DFT results

crystal & space group & method & result \\
\hline
NiAs-type rhodium monotelluride & - & DFT (r2SCAN) & electron phonon coupling lambda 0.64; three lowest branches share of lambda 44 %; superconducting temperature 2.5 K; superconducting temperature anisotropic 3.1 K; superconducting temperature by McMillan's formula 2.7 K; superconducting temperature by Allen and Dynes formula 2.8 K \\
La$_2$RhIrB$_2$N$_2$ & No. 115 & DFT (r2SCAN) & electron phonon coupling lambda 0.26; three lowest branches share of lambda 22 %; superconducting temperature 0.00 K; superconducting temperature anisotropic 0.00 K; Sommerfeld coefficient with phonon enhancement 4.3 mJ/(K² mol of formula units); states of both spins at Fermi level 0.18 per eV per atom \\
TiNiIrZn & No. 119 & PBEsol + SOC & electron phonon coupling lambda 0.22; three lowest branches share of lambda 42 %; superconducting temperature 0.00 K; superconducting temperature anisotropic 0.00 K; Sommerfeld coefficient with phonon enhancement 4.3 mJ/(K² mol of formula units); states of both spins at Fermi level 0.38 per eV per atom \\
YMg2Pd5 & I4/mmm & DFT (r2SCAN) & electron phonon coupling lambda 0.15; three lowest branches share of lambda 27 %; superconducting temperature 0.00 K; superconducting temperature anisotropic 0.00 K; Sommerfeld coefficient with phonon enhancement 6.1 mJ/(K² mol of formula units); states of both spins at Fermi level 0.28 per eV per atom \\
Fe$_5$B$_2$P & No. 140 & DFT (PBEsol) & electron phonon coupling lambda (carriers by spin, minority) 0.84; transport electron phonon coupling (carriers by spin, minority) 0.84 \\
Zr$_6$N & No. 162 & DFT (r2SCAN) & electron phonon coupling lambda 0.59; three lowest branches share of lambda 19 %; superconducting temperature 2.7 K; superconducting temperature anisotropic 3.4 K; superconducting temperature by McMillan's formula 3.0 K; superconducting temperature by Allen and Dynes formula 3.1 K \\
B2 ScAl & Pm-3m & DFT (r2SCAN) & electron phonon coupling lambda 0.18; three lowest branches share of lambda 76 %; superconducting temperature 0.00 K; superconducting temperature anisotropic 0.00 K; Sommerfeld coefficient with phonon enhancement 2.0 mJ/(K² mol of formula units); states of both spins at Fermi level 0.36 per eV per atom \\
CaAg & No. 63 & DFT (r2SCAN) & electron phonon coupling lambda 0.27; three lowest branches share of lambda 45 %; superconducting temperature 0.00 K; superconducting temperature anisotropic 0.00 K; Sommerfeld coefficient with phonon enhancement 4.1 mJ/(K² mol of formula units); states of both spins at Fermi level 0.68 per eV per atom \\
Zr$_3$O & No. 167 & DFT (r2SCAN) & electron phonon coupling lambda 0.22; three lowest branches share of lambda 24 %; superconducting temperature 0.00 K; superconducting temperature anisotropic 0.00 K; Sommerfeld coefficient with phonon enhancement 3.7 mJ/(K² mol of formula units); states of both spins at Fermi level 0.32 per eV per atom \\
GdNiAl & No. 189 & DFT (PBEsol) & electron phonon coupling lambda (carriers by spin, minority) 0.42; transport electron phonon coupling (carriers by spin, minority) 0.42 \\
Mg$_2$Rh & No. 139 & DFT (r2SCAN) & electron phonon coupling lambda 0.17; three lowest branches share of lambda 62 %; superconducting temperature 0.00 K; superconducting temperature anisotropic 0.00 K; Sommerfeld coefficient with phonon enhancement 2.5 mJ/(K² mol of formula units); states of both spins at Fermi level 0.30 per eV per atom \\
Zr$_3$Hg & No. 223 & DFT (r2SCAN) & electron phonon coupling lambda 0.33; three lowest branches share of lambda 14 %; superconducting temperature 0.00 K; superconducting temperature anisotropic 0.00 K; Sommerfeld coefficient with phonon enhancement 9.0 mJ/(K² mol of formula units); states of both spins at Fermi level 0.72 per eV per atom \\